When Mg4Tl3Ge4 (C2/m, #12) is calculated with r²SCAN, the total magnetic moment per atom is 0.00 μB/atom.

When CsYBr3 (P6_3/mmc, #194) is calculated with r2SCAN+rVV10, the ΔH_f is -1.97 eV atom⁻¹.

We ran r2SCAN+rVV10 on LiLaBr4 (I41/a) and found that its pressure dependence of the mean index of refraction d⟨n⟩/dP is 17.40 10⁻³ per GPa, its largest longitudinal-mode acousto-optic figure of merit is 19.56 10⁻¹⁵ s³/kg and its highest value of the Brillouin figure n⁷p²/(ρv) is 277 10⁻⁹ m² s/kg.

We ran PBEsol on GaAl (I4/mmm, #139) and found that its V/N is 17.2 Å3/atom.